BiSb2 (P-3m1) by r²SCAN+rVV10 => absorption cross section per particle volume (C_abs/V) for a small sphere immersed in water, 400 to 700 nm 7.1 μm²/μm³, absorption cross section per particle volume (C_abs/V) for a small sphere immersed in water, 700 to 1350 nm 2.2 μm²/μm³
tetragonal Ta3Ga2 intermetallic (P4/mbm) by DFT (r2SCAN) => absorption cross section per particle volume (C_abs/V) for a small sphere immersed in water, 400 to 700 nm 13 μm²/μm³, absorption cross section per particle volume (C_abs/V) for a small sphere immersed in water, 700 to 1350 nm 5.4 μm²/μm³
NiCu3Al2 (Cmmm) by DFT (r2SCAN) => absorption cross section per particle volume (C_abs/V) for a small sphere immersed in water, 400 to 700 nm 19 μm²/μm³, absorption cross section per particle volume (C_abs/V) for a small sphere immersed in water, 700 to 1350 nm 5.7 μm²/μm³
monoclinic Ni8Ge2As (C2/m) by DFT (r2SCAN) => absorption cross section per particle volume (C_abs/V) for a small sphere immersed in water, 400 to 700 nm 21 μm²/μm³, absorption cross section per particle volume (C_abs/V) for a small sphere immersed in water, 700 to 1350 nm 5.4 μm²/μm³
orthorhombic lanthanum silver telluride (La5AgTe4) (Immm) by r²SCAN+rVV10 => absorption cross section per particle volume (C_abs/V) for a small sphere immersed in water, 400 to 700 nm 19 μm²/μm³, absorption cross section per particle volume (C_abs/V) for a small sphere immersed in water, 700 to 1350 nm 16 μm²/μm³
monoclinic La4Ni2Ag5 intermetallic (P2/m) by DFT (r2SCAN) => absorption cross section per particle volume (C_abs/V) for a small sphere immersed in water, 400 to 700 nm 22 μm²/μm³, absorption cross section per particle volume (C_abs/V) for a small sphere immersed in water, 700 to 1350 nm 6.2 μm²/μm³
Ni2B (Fddd) by DFT (r2SCAN) => absorption cross section per particle volume (C_abs/V) for a small sphere immersed in water, 400 to 700 nm 18 μm²/μm³, absorption cross section per particle volume (C_abs/V) for a small sphere immersed in water, 700 to 1350 nm 4.8 μm²/μm³
Ru2MoGa (Fm-3m) by DFT (r2SCAN) => absorption cross section per particle volume (C_abs/V) for a small sphere immersed in water, 400 to 700 nm 5.1 μm²/μm³, absorption cross section per particle volume (C_abs/V) for a small sphere immersed in water, 700 to 1350 nm 2.4 μm²/μm³
hexagonal hafnium copper telluride (Hf6CuTe2) (P-62m) by DFT (r2SCAN) => absorption cross section per particle volume (C_abs/V) for a small sphere immersed in water, 400 to 700 nm 14 μm²/μm³, absorption cross section per particle volume (C_abs/V) for a small sphere immersed in water, 700 to 1350 nm 4.6 μm²/μm³
orthorhombic titanium molybdenum carbide (Ti2MoC3) (Pnma) by DFT (r2SCAN) => absorption cross section per particle volume (C_abs/V) for a small sphere immersed in water, 400 to 700 nm 11 μm²/μm³, absorption cross section per particle volume (C_abs/V) for a small sphere immersed in water, 700 to 1350 nm 7.6 μm²/μm³
rhombohedral titanium palladium carbide (Ti2PdC) (R-3m) by DFT (r2SCAN) => absorption cross section per particle volume (C_abs/V) for a small sphere immersed in water, 400 to 700 nm 13 μm²/μm³, absorption cross section per particle volume (C_abs/V) for a small sphere immersed in water, 700 to 1350 nm 6.2 μm²/μm³
orthorhombic strontium palladium germanide (Sr3Pd4Ge4) (Immm) by DFT (r2SCAN) => absorption cross section per particle volume (C_abs/V) for a small sphere immersed in water, 400 to 700 nm 30 μm²/μm³, absorption cross section per particle volume (C_abs/V) for a small sphere immersed in water, 700 to 1350 nm 9.2 μm²/μm³
hexagonal iron silicide (Fe5Si3) (P63/mcm) by DFT (r2SCAN) => absorption cross section per particle volume (C_abs/V) for a small sphere immersed in water, 400 to 700 nm 15 μm²/μm³, absorption cross section per particle volume (C_abs/V) for a small sphere immersed in water, 700 to 1350 nm 5.2 μm²/μm³
monoclinic Sr2MgIn3 intermetallic (Cm) by DFT (r2SCAN) => absorption cross section per particle volume (C_abs/V) for a small sphere immersed in water, 400 to 700 nm 15 μm²/μm³, absorption cross section per particle volume (C_abs/V) for a small sphere immersed in water, 700 to 1350 nm 4.2 μm²/μm³
CaNiZn (Pnma) by DFT (r2SCAN) => absorption cross section per particle volume (C_abs/V) for a small sphere immersed in water, 400 to 700 nm 21 μm²/μm³, absorption cross section per particle volume (C_abs/V) for a small sphere immersed in water, 700 to 1350 nm 4.9 μm²/μm³
Pd4AuSn (C2/m) by DFT (r2SCAN) => absorption cross section per particle volume (C_abs/V) for a small sphere immersed in water, 400 to 700 nm 21 μm²/μm³, absorption cross section per particle volume (C_abs/V) for a small sphere immersed in water, 700 to 1350 nm 4.8 μm²/μm³
tetragonal ytterbium ruthenium phosphide (YbRu2P2) (I4/mmm) by DFT (r2SCAN) => absorption cross section per particle volume (C_abs/V) for a small sphere immersed in water, 400 to 700 nm 16 μm²/μm³, absorption cross section per particle volume (C_abs/V) for a small sphere immersed in water, 700 to 1350 nm 7.5 μm²/μm³
tetragonal La2ScPt3Ga4 intermetallic (P-4m2) by DFT (r2SCAN) => absorption cross section per particle volume (C_abs/V) for a small sphere immersed in water, 400 to 700 nm 21 μm²/μm³, absorption cross section per particle volume (C_abs/V) for a small sphere immersed in water, 700 to 1350 nm 6.2 μm²/μm³
YNiP (P63/mmc) by DFT (r2SCAN) => absorption cross section per particle volume (C_abs/V) for a small sphere immersed in water, 400 to 700 nm 21 μm²/μm³, absorption cross section per particle volume (C_abs/V) for a small sphere immersed in water, 700 to 1350 nm 7.4 μm²/μm³
NaLaPd2In4 (Amm2) by DFT (r2SCAN) => absorption cross section per particle volume (C_abs/V) for a small sphere immersed in water, 400 to 700 nm 18 μm²/μm³, absorption cross section per particle volume (C_abs/V) for a small sphere immersed in water, 700 to 1350 nm 5.5 μm²/μm³
orthorhombic thulium nickel germanide (TmNiGe3) (Cmmm) by DFT (r2SCAN) => absorption cross section per particle volume (C_abs/V) for a small sphere immersed in water, 400 to 700 nm 14 μm²/μm³, absorption cross section per particle volume (C_abs/V) for a small sphere immersed in water, 700 to 1350 nm 4.2 μm²/μm³
trigonal Ba2NiSn6 intermetallic (P-3m1) by DFT (r2SCAN) => absorption cross section per particle volume (C_abs/V) for a small sphere immersed in water, 400 to 700 nm 14 μm²/μm³, absorption cross section per particle volume (C_abs/V) for a small sphere immersed in water, 700 to 1350 nm 5.0 μm²/μm³
monoclinic SrPt2Sn2 intermetallic (P21/m) by DFT (r2SCAN) => absorption cross section per particle volume (C_abs/V) for a small sphere immersed in water, 400 to 700 nm 29 μm²/μm³, absorption cross section per particle volume (C_abs/V) for a small sphere immersed in water, 700 to 1350 nm 4.4 μm²/μm³
LaRh (P63/mmc) by DFT (r2SCAN) => absorption cross section per particle volume (C_abs/V) for a small sphere immersed in water, 400 to 700 nm 10 μm²/μm³, absorption cross section per particle volume (C_abs/V) for a small sphere immersed in water, 700 to 1350 nm 5.2 μm²/μm³